r2SCAN-D4//ωB97X-D3(BJ) run on Cl-loss channel forming Zr(OH)3⁻ in DEA to gaseous ZrCl(OH)3 (remark: not checked against measurements) finished: thermochemical reaction threshold ΔE(0 K) = 4.97 eV
r2SCAN-D4//ωB97X-D3(BJ) run on gas-phase dissociative electron attachment e⁻ + SiMe(NMe2)3 → SiMe(NMe2)2 + NMe2⁻ (remark: not checked against measurements) finished: thermochemical reaction threshold ΔE(0 K) = 3.39 eV
ωB97M-V//ωB97X-D3(BJ) run on the gas-phase dissociative electron attachment e⁻ + AlH2(tBu) → AlH2⁻ + tBu (remark: not checked against measurements) finished: thermochemical reaction threshold ΔE(0 K) = 1.86 eV
PBE0-D3(BJ)//ωB97X-D3(BJ) run on the gas-phase dissociative electron attachment e⁻ + SF5Cl → SF4Cl⁻ + F (remark: not checked against measurements) finished: thermochemical reaction threshold ΔE(0 K) = -0.44 eV
CCSD(T)//ωB97X-D3(BJ) run on the gas-phase ion-pair formation e⁻ + GaMe2Et → GaMeEt⁺ + CH3⁻ + e⁻ (remark: not checked against measurements) finished: thermochemical reaction threshold ΔE(0 K) = 9.08 eV
CCSD(T)//ωB97X-D3(BJ) run on the gas-phase dissociative electron attachment e⁻ + ZnCl2(C2H4) → ZnCl(C2H4) + Cl⁻ (remark: not checked against measurements) finished: thermochemical reaction threshold ΔE(0 K) = 0.78 eV
r2SCAN-D4//ωB97X-D3(BJ) run on Cl-loss channel forming TiF⁻ in DEA to gaseous TiFCl (remark: not checked against measurements) finished: thermochemical reaction threshold ΔE(0 K) = 4.26 eV
ωB97M-V//ωB97X-D3(BJ) run on GaCl2 + I⁺ + 2e⁻ channel in the electron ionization of gas-phase GaCl2I (remark: not checked against measurements) finished: thermochemical reaction threshold ΔE(0 K) = 13.13 eV